Crystal, Case, Method, Remark, Result
W(110) (clean surface), "reaction Si2Cl6 → Si(SiCl3)Cl2* + Cl* at a full inhibitor layer of aniline (bound by aniline → C6H6N* + ½ H2; 2.0 per nm²), less one molecule per cell,, A = 1.48 nm², P = 10 Pa", transition-state theory on optB88-vdW//r²SCAN+rVV10, not checked against measurements; an upper limit; other bonds change too; with estimated vibrations, "log10 of the site-normalised net rate (s⁻¹) at 250 °C, parallel reactions not considered 4.1; log10 of the site-normalised net rate (s⁻¹) at 400 °C, parallel reactions not considered 4.1; log10 of the site-normalised net rate (s⁻¹) at 550 °C, parallel reactions not considered 4.0"
amorphous SiO2 with 4.1 OH per nm², "reaction O-[C3H9Si]* + Ru(EtCp)2 → O-Ru(EtCp)* + [C3H9Si]EtCp (Ru(EtCp)2 = bis(ethylcyclopentadienyl)ruthenium) at a full inhibitor layer of hexamethyldisilazane (bound by SiMe3(NHSiMe3) + H* → SiC3H9* + SiC3H11N; 2.8 per nm²), 1.45 nm² cell, gas at 10 Pa", transition-state theory on r²SCAN+rVV10, "not checked against measurements; from a constrained structure, not a true saddle; one patch of a glass that a learned potential made; the final products' energy is unknown; the slab has a lower form; with estimated vibrations", "log10 of the site-normalised net rate (s⁻¹) at 150 °C, parallel reactions not considered -47.1; log10 of the site-normalised net rate (s⁻¹) at 250 °C, parallel reactions not considered -38.8; log10 of the site-normalised net rate (s⁻¹) at 350 °C, parallel reactions not considered -33.0"
Ru(0001) (clean surface), "reaction [C6H13S]* + HfCl4 → Cl* + [C6H13S]HfCl3* at a full inhibitor layer of hexanethiol (bound by HexSH → C6H13S* + ½ H2; 5.7 per nm²), less one molecule per cell,, A = 1.57 nm², P = 10 Pa", transition-state theory on optB88-vdW//r²SCAN+rVV10, "not checked against measurements; from a constrained structure, not a true saddle; the product can fall back, so it assumes a further step that takes 1 s; the top may be a constrained point on the way into the layer; with estimated vibrations", "log10 of the site-normalised net rate (s⁻¹) at 150 °C, parallel reactions not considered -5.4; log10 of the site-normalised net rate (s⁻¹) at 250 °C, parallel reactions not considered -6.9; log10 of the site-normalised net rate (s⁻¹) at 350 °C, parallel reactions not considered -7.8"
clean (100) surface of TiN, "reaction [C2H5O]* + Mo(PhEt)2 → [C2H5O]Mo(PhEt)* + PhEt (Mo(PhEt)2 = bis(ethylbenzene)molybdenum) at a full inhibitor layer of ethanol (bound by EtOH → C2H5O* + ½ H2; 6.7 per nm²), A = 1.78 nm², P = 10 Pa", transition-state theory on r²SCAN+rVV10, "not checked against measurements; a by-product's leaving isn't counted; a spectator ligand has slipped on or left its metal; from a constrained structure, not a true saddle; its electronic state is in doubt; other bonds change too; with estimated vibrations", "log10 of the site-normalised net rate (s⁻¹) at 150 °C, parallel reactions not considered -33.6; log10 of the site-normalised net rate (s⁻¹) at 250 °C, parallel reactions not considered -27.5; log10 of the site-normalised net rate (s⁻¹) at 350 °C, parallel reactions not considered -23.4"
"β-Si3N4(0001) with 6.0 OH and 6.0 NH per nm², carrying the product of O-H* + Ru(tmm)(CO)3 → O-Ru(CO)3(tmm·H)*", "reaction Ru(CO)3(tmm·H)* + H2 → RuH(CO)3(tmm·H)* + H* (with that H on an atom that held the fragment), A = 1.50 nm², P = 10 Pa", transition-state theory on rev-vdW-DF2//r²SCAN+rVV10, "not checked against measurements; the product can fall back, so it assumes a further step that takes 1 s; the slab has a lower form; with estimated vibrations", "log10 of the site-normalised net rate (s⁻¹) at 150 °C, parallel reactions not considered -10.6; log10 of the site-normalised net rate (s⁻¹) at 250 °C, parallel reactions not considered -10.2; log10 of the site-normalised net rate (s⁻¹) at 350 °C, parallel reactions not considered -9.9; log10 of the site-normalised net rate (s⁻¹) at 450 °C, parallel reactions not considered -9.7"
amorphous Al2O3 with 7.2×10¹⁴ OH/cm², "reaction [CHO2]* + MoO2Cl2 → Cl* + [CHO2]MoO2Cl* at a full inhibitor layer of HCOOH (bound by HCOOH + OH* → CHO2* + H2O; 4.5 per nm²), A = 1.11 nm², P = 10 Pa", transition-state theory on rev-vdW-DF2//r²SCAN+rVV10, "not checked against measurements; an unconfirmed saddle; one patch of a glass that a learned potential made; other bonds change too; the product can fall back, so it assumes a further step that takes 1 s; the slab has a lower form; with estimated vibrations", "log10 of the site-normalised net rate (s⁻¹) at 250 °C, parallel reactions not considered -11.0; log10 of the site-normalised net rate (s⁻¹) at 400 °C, parallel reactions not considered -11.7; log10 of the site-normalised net rate (s⁻¹) at 550 °C, parallel reactions not considered -12.1"
amorphous HfO2 with 6.7 OH per nm², "reaction O-H* + HfCl4 → O-HfCl3* + HCl at a full inhibitor layer of trimethoxy(propyl)silane (bound by Si(nPr)(OMe)3 + H* → SiC5H13O2* + CH4O; 2.5 per nm²), less one molecule per cell,, 1.19 nm² cell, gas at 10 Pa", transition-state theory on optB88-vdW//r²SCAN+rVV10, not checked against measurements; one patch of a glass that a learned potential made; with estimated vibrations, "log10 of the site-normalised net rate (s⁻¹) at 150 °C, parallel reactions not considered 3.7; log10 of the site-normalised net rate (s⁻¹) at 250 °C, parallel reactions not considered 4.1; log10 of the site-normalised net rate (s⁻¹) at 350 °C, parallel reactions not considered 4.1"